DFT results

DFT-r2SCAN run on Cu at the Σ3 (110) twist grain boundary in bcc Mo, substituting on the most open Mo site, one solute atom per 0.84 nm² (remark: this method missed its lab check) finished: E_seg relative to a substitutional site in bulk Mo (negative if bound) = -0.02 eV